Calculated properties

DFT-HSE06 run on BaHfN₂ (barium hafnium nitride) (P4/nmm) finished: net magnetic moment μ = 0.00 μB per atom
DD-r2SCANH with spin-orbit coupling run on ordered Mg₀.₅Hg₀.₅Se (Pmn2₁) finished: smallest vertical gap relative to the band gap Eg, both from DD-r2SCANH = 0.00 eV
DFT-r2SCAN run on olivine-type Mg₂SnS₄ finished: bulk modulus B = 55 GPa
DFT-r2SCAN run on PbGe₃S₄ (Pm), neutral S vacancy finished: change in total cell magnetization due to one vacancy = 0.00 μB